Simulation summary

We ran r2SCAN on a Cl_P center in AlGa3P4 (space group #215) (ordered alloy) (remark: this charge state isn't settled) and found that its distance from the Cl atom to its nearest neighbour, Al (charge +2) is 2.43 Å, its displacement of the Cl atom from the lattice site (charge +2) is 0.09 Å, its distance from the Cl atom to its nearest neighbour, Al (charge +1) is 2.32 Å, its displacement of the Cl atom from the lattice site (charge +1) is 0.44 Å, its distance from the Cl atom to its nearest neighbour, Al (charge 0) is 2.24 Å and its displacement of the Cl atom from the lattice site (charge 0) is 0.95 Å.